DFT results

* Nb2SiN (P4/mmm), +2.25% shear strain between [110] and [001]: TPSS electronic density of states near the Fermi level (within about 0.2 eV) 0.616 states/eV per atom, mean Fermi speed 5.429 10⁵ m/s, strain energy 1.360 meV atom⁻¹, σ_shear 1.405 GPa
* YSc2Ga2N5 (R-3m): PBE (remark: doubtful: it includes the strain energy of another functional's geometry) E_form -1.03 eV per atom